| compound | system | theory | remark | core-level C 1s binding-energy shift (relative to C bonded to 3 C and Hf in gaseous Hf(MeCp)2Me(OMe)) [eV] |
|---|---|---|---|---|
| α-cristobalite SiO$_{2}$(101) slab with single (Q3) silanols at a coverage of 4.9 nm⁻² | C atom (in a molecule with no bond to the surface; bonded to 3 C and Hf; one of 2 alike) of intact adsorbed Hf(MeCp)2Me(OMe), adsorbed at a surface density of 0.61 × 10¹⁴ per cm² | PBEsol ΔSCF on r²SCAN+rVV10 geometries | not checked against measurements | 0.10 |